Simulation summary

| Formula | Space group | System | Method | Volume [Å³ per atom] |
|---|---|---|---|---|
| SrAg2Te2 | P-3m1 | - | MACE-MPA-0 (machine-learned potential) | 30.0 |
| vanadium(IV) selenide (VSe2) | P6_3mc | - | BEEF-vdW | 22.1 |
| LiBiOSe | P4/nmm | - | r2SCAN+D3(BJ) | 17.4 |
| ordered K0.5Na0.5ZnSb | P-3m1 | - | GGA-PBEsol | 27.3 |
| TiSn3S6Te2 | P3m1 | - | optPBE-vdW | 25.5 |
| ScCuAl2 | P4/mmm | - | r²SCAN | 16.1 |
| ZrTiSnS6 | Cm | - | MACE-MPA-0+D3(BJ) (machine-learned potential) | 21.1 |
| Lu2PdAg | P4/mmm | +1% uniaxial strain along [110] | HSE | 21.7 |
| Zr4O2SbS | P-6m2 | - | SevenNet-0 (machine-learned potential) | 15.8 |
| Sc2SbSe | P-6m2 | - | rSCAN | 23.4 |
| titanium monoarsenide (TiAs) | P6_3/mmc | - | r²SCAN | 17.3 |
| CaMg2P2O8 | P-3 | - | r2SCAN+D4 | 13.3 |
| ZrNb2CN2 | I4/mmm | - | r²SCAN | 11.4 |
| Sn2PbC | I-42d | - | HSE | 24.6 |
| GeGaAsS | P3m1 | - | r2SCAN+D3(BJ) | 23.0 |
| InAlSb2 | P-4m2 | - | LAK | 34.0 |